DFT results

[vdW-DF-cx] hexagonal Ga3Ru2La [P6/mmm, No. 191]: average DOS within approximately ±0.4 eV of the Fermi level = 0.793 states/eV per atom
[r2SCAN] orthorhombic TlRb2As [Amm2, No. 38]: Voigt–Reuss–Hill shear modulus = 7.06 GPa, polycrystalline Young's modulus (Hill) = 18.43 GPa, Hill-averaged Poisson ratio = 0.305, isotropic aggregate V_P = 2.321 km/s, v_t (polycrystal) = 1.230 km/s, θ_D from the mean sound velocity = 119.6 K
[r2SCAN] HfNb4N5 [I4/m]: formation energy = -1.35 eV atom⁻¹
[HSE06] monoclinic GaAl3O4 [C2, No. 5]: mixing energy relative to GaO and AlO in the Immm structure = -28.25 meV atom⁻¹
[r2SCAN] orthorhombic GaTi2(0 0 1) slab [Cmcm, No. 63], 4.5 Å thick layer: average DOS within approximately ±0.2 eV of the Fermi level = 1.602 states/eV per atom
[r2SCAN] monoclinic Zr2Se3Te [C2/m, No. 12], two-dimensional structure, 1L: VBM depth below vacuum = 5.32 eV
[r2SCAN] monoclinic Al8GaInAs8Sb2 [C2, No. 5]: theoretical density = 4.203 g cm⁻³, ⟨d_NN⟩ = 2.496 Å, unit-cell parameter a = 5.818 Å, length of lattice vector b = 29.02 Å, unit cell dimension c = 5.819 Å, β (conventional cell) = 90.10 degrees
[r2SCAN] ZnMo2Ti3, thin (101)-oriented layer, parent-cubic {310} orientation, with a thickness of about 9 Å: average DOS within approximately ±0.2 eV of the Fermi level = 1.041 states/eV per atom